tetragonal PbSnO2S (I4mm, #107)
functional: optB88-vdW
electronic DOS in a window of about ±0.2 eV centered on the Fermi energy: 0.350 states/eV per atom

trigonal Ti4SSeTe6 (P3m1, #156)
functional: optB88-vdW
remark: doubtful: it includes the strain energy of another functional's geometry
E_form: -0.82 eV per atom